Calculated properties

According to r²SCAN+rVV10, diffusion of the Si self-interstitial along the coincidence interface of Pnma NiSi(010) with two sheets of graphene (matched at 4:21 surface cells, rotated by 12.6°, graphene strained by 2.4% and 1%) (remark: the same calculation in r2SCAN missed its lab check; an idealized interface; the defect's lowest form includes an antisite, and might come apart) has a defect formation energy at the boundary minus that of the same defect in bulk NiSi of -2.97 eV.